Simulation summary

Crystal	Symmetry	Theory	Mean Zn-site bond distance (CN = 3) [Å]
Zn2Mn2S3Te	Pm	DFT (r2SCAN)	2.363